- an extra La atom in amorphous SiO2 with one OH group to six Si, charge +1, Fermi level at mid-gap, mean over cells' lowest sites: r²SCAN+rVV10 on r²SCAN geometries (remark: not checked against measurements; the glass is a bond-switching model) solution energy (against bulk La) -4.47 eV, solution energy (against a free La atom) -8.68 eV
- aqueous-phase reaction of Ge(OH)3-OH with HF and H3O⁺ that breaks the Ge–O bond, 3 further explicit waters, etchant at 1 mol/L, its parts already together, associative path: PBE0-D3(BJ)/SMD//B3LYP-D4 (remark: this method missed its lab check) Gibbs energy barrier at 25 °C (largest rise from the reactants or any minimum reached first) 38.1 kJ/mol, log10 of the Eyring rate per bond in s⁻¹ (25 °C, 1 mol/L of preassociated etchant) 6.1